When cobalt nickel germanide (CoNi3Ge2) (No. 2) is calculated with r²SCAN, the plasma frequency is 2.06 eV, the rms Fermi velocity is 2.35 ×10⁵ m/s, the resistivity times mean free path is 29.6 ×10⁻¹⁶ Ω m², the lowest plasma frequency is 1.96 eV, the highest plasma frequency is 2.17 eV and the resistivity times mean free path along best axis is 26.3 ×10⁻¹⁶ Ω m².